Calculated properties

| Compound | System | Theory | Remark | Result |
|---|---|---|---|---|
| GeSe (amorphous) | reaction Ge-Se + H2 → Ge-H + H-Se of one molecule with one Ge-Se bond, representative scissile bond of 2.52 Å, attacked Ge center 3-fold coordinated by Se, departing Se 2-fold by Ge with a bond angle of 109° | PBE0-D3(BJ) on r²SCAN+rVV10 geometries | the same calculation in r2SCAN+rVV10 missed its lab check on reaction energies; a learned potential made the glass; the attacked bond doesn't fully break; includes a lasting rearrangement of the glass | energy of reaction from the separated gas molecule and glass, negative when energetically favored 1.10 eV |
| a-Al2O3 between two TaN(001) contacts | Ta atom (bonded to 6 N at 2.05 to 2.29 Å and 2 Ta at 2.74 to 2.79 Å; 4.2 Å into the electrode from the electrode's outer plane) in a stack | LAK ΔSCF on r²SCAN geometries | atoms' shifts narrowly missed their lab check; one small model of the interface; the stack has a lower, rebuilt form | Fermi-referenced Ta 4f binding energy of the solid minus the vacuum-referenced value for TaF5 gas -12.15 eV; Ta 4f BE shift vs. the electrode-interior average -0.47 eV |